Simulation summary

- D022 niobium trialuminide (I4/mmm, tetragonal), La-on-Nb substitution (La_Nb), 1 out of 9: OFR2 (remark: doubtful: it includes the strain energy of another functional's geometry) substitution energy 2.6 eV
- ZrSiP2 (Pm), Sn substituting for Si, 14.3% Sn: r²SCAN-L density of states within about 0.4 eV of the Fermi level 0.083 states/eV per atom